Simulation summary

gaseous SiN, name: silicon mononitride; binary-encounter-Bethe (BEB) theory on Hartree-Fock orbitals with an ωB97M-V threshold (remark: not checked against measurements); total electron-impact ionization cross section at 12 eV: 0.340 Å²
gaseous GeF4(thf), name: tetrafluoro(tetrahydrofuran)germanium; binary-encounter-Bethe (BEB) theory on G0W0 levels//ωB97X-D3(BJ) (remark: not checked against measurements); total electron-impact ionization cross section at 12 eV: 0.0133 Å²; total electron-impact ionization cross section at 15 eV: 0.571 Å²; total electron-impact ionization cross section at 20 eV: 3.74 Å²; total electron-impact ionization cross section at 30 eV: 9.80 Å²; total electron-impact ionization cross section at 50 eV: 15.9 Å²; total electron-impact ionization cross section at 70 eV: 18.0 Å²